clean (001)-oriented C54 TiSi2 surface, surface Ti atom (bonded to 8 Si, and to F of the adsorbate; 0.1 Å above the adsorbate-free surface's top heavy atom) beside adsorbed atomic F, coverage 0.64 per nm² by r2SCAN ΔSCF on r2SCAN+rVV10 geometries (remark: its lab check passed, but had no case like this; the thin slab distorts; the surface is metastable, as it has a lower form) → core-level Ti 2p3/2 binding-energy shift (relative to the substrate's own line) 1.15 eV, initial-state part of the Ti 2p3/2 shift (relative to the substrate's own line) 1.38 eV, final-state (screening) part of the Ti 2p3/2 shift (relative to the substrate's own line) -0.23 eV
bare TiN(100), surface Ti atom (bonded to 5 N, and to 2 C of the adsorbate; 0.1 Å below the adsorbate-free surface's top heavy atom) beside intact adsorbed benzaldehyde, coverage 0.86 per nm² by PBEsol ΔSCF on r2SCAN+rVV10 geometries (remark: its lab check passed, but had no case like this) → core-level Ti 2p3/2 binding-energy shift (relative to the substrate's own line) 0.14 eV